When triclinic Cu2MgS2SeSiTe (P1, triclinic) is calculated with WC, the electron effective mass m* is 0.18 m_0.
When rhombohedral LaLuPS (R3m, rhombohedral) is calculated with DFT-PBEsol, the V/N is 22.4 Å³ per atom.
We ran DFT-PBEsol on Nb2B3 (Imm2) (on the lattice of W2B3) and found that its intrinsic resistivity at 300 K is 21.0 μΩ-cm.
When monoclinic Hf2Ir6Pt3Zr (C2/m, monoclinic) (-1.5% equibiaxial strain in (001)) is calculated with PET-OMat-S (machine-learned potential), the minimum optical phonon frequency ω_min at the Γ point (imaginary modes negative) is 86.55 cm-1.
We ran DFT-r2SCAN on trigonal Au2Pt (P-3m1, trigonal) and found that its mean density of states in a window of roughly ±0.2 eV centred on E_F is 0.389 states/eV per atom and its avg. Fermi velocity v_F is 8.705 10⁵ m/s.
When orthorhombic GaGe2SnSr2Zn4 (Amm2, orthorhombic) is calculated with DFT-HSE06, the minimum optical phonon frequency ω_min at the Γ point (imaginary modes negative) is 33.68 cm-1.
When tetragonal AuCu2In (I-4m2, tetragonal) is calculated with DFT-r2SCAN, the mean density of states in a window of roughly ±0.2 eV centred on E_F is 0.297 states/eV per atom, the avg. Fermi velocity v_F is 10.76 10⁵ m/s, the ħω_p (directional average) is 8.189 eV, the free-carrier plasma energy in the ab plane is 8.279 eV, the Drude plasma frequency for light polarized along c is 8.007 eV and the direction-averaged ρλ is 8.841 10⁻¹⁶ Ω m².
When tetragonal Cu2LaLuO2Se2 (P4mm, tetragonal) is calculated with PBEsol+U, the minimum optical phonon frequency ω_min at the Γ point (imaginary modes negative) is 52.73 cm-1.
We ran SevenNet-0 (machine-learned potential) on monoclinic GaLi2O4Rh (P2/m, monoclinic) and found that its formation energy from the elements is -1.62 eV per atom.
We ran HSEsol on orthorhombic GeHfO8Pb2 (Cmm2, orthorhombic) (with the lattice vectors of HfSn2GeO8) and found that its calculated energy band gap is 2.48 eV.
We ran DFT-PBEsol on monoclinic AsBiLa4PSb (P2/m, monoclinic) and found that its formation energy from the elements is -1.33 eV per atom.
When cubic GaMn3 (Fm-3m, cubic) is calculated with DFT-r2SCAN (remark: not the ground state), the minimum optical phonon frequency ω_min at the Γ point (imaginary modes negative) is 162.8 cm-1.
When monoclinic AgAlCu (Cc, monoclinic) is calculated with DFT-PBEsol, the K_0 is 130 GPa.
When trigonal CdI6Sr2 (P-31m, trigonal) is calculated with r²SCAN+D3(BJ) (remark: without LO-TO splitting), the highest phonon wavenumber at q = 0 (without LO–TO splitting) is 141 cm-1.
We ran DFT-HSE06 on orthorhombic Ta2O5 (tantala) (Cmmm, orthorhombic) (+2.4% biaxial strain in (010), no Poisson relaxation) and found that its calculated energy band gap is 3.42 eV. When unstrained Ta2O5 (phase not stated) is measured, the band gap is 4.0 eV.
When trigonal Al2BaCu2Mg (P-3m1, trigonal) is calculated with DFT-PBEsol, the K_0 is 55 GPa.
We ran mBEEF on orthorhombic ordered BaHf0.5Ti0.5RhSb2 (C222, orthorhombic) and found that its calculated energy band gap is 0.00 eV.
We ran DFT-r2SCAN on tetragonal diiron boride (I4/mcm, tetragonal) (external pressure of 16 GPa) and found that its lattice constant a is 4.994 Å, its unit-cell edge length c is 4.143 Å, its D_calc is 7.873 g/cm3, its mean nearest-neighbor separation is 2.111 Å, its minimum distance from Fe to its nearest neighbors is 2.131 Å and its distance from Fe to its farthest first-shell neighbor is 2.656 Å. Experimentally, Fe2B (CuAl2 type, I4/mcm) at ambient pressure has a = 5.109, c = 4.248 Å. Experimentally, Fe2B (tetragonal, I4/mcm) at ambient pressure has a density of 7.32 g/cm³.
When tetragonal GaPtV2 (P4/mmm, tetragonal) is calculated with PBEsol+DMFT, the max. long-lived d moment (PM state) is 0.520 Bohr magnetons, the max. instantaneous d moment is 1.969 Bohr magnetons and the mass enhancement factor is 1.498.
When MoAu2Ag (P4/mmm) is calculated with DFT-PBEsol, the calculated energy band gap is 0.00 eV.
When cubic Cu3SbSe4 (P-43m, cubic) is calculated with DFT-HSE06, the calculated energy band gap is 0.00 eV. Experiment gives Cu3SbSe4 (I-42m) a band gap of 0.31 eV (300 K, reported gaps scatter widely, probably defects, absorption).
We ran WC on trigonal AlGe2MgY (P3m1, trigonal) and found that its mean density of states in a window of roughly ±0.2 eV centred on E_F is 0.171 states/eV per atom.
We ran HISS+SOC on Ti2IrAl5 (C222) and found that its mean density of states in a window of roughly ±0.2 eV centred on E_F is 0.342 states/eV per atom.
We ran DFT-HSE06 on rhombohedral PRbSn (R3m, rhombohedral) (with the lattice vectors of KSnP) and found that its calculated energy band gap is 1.39 eV.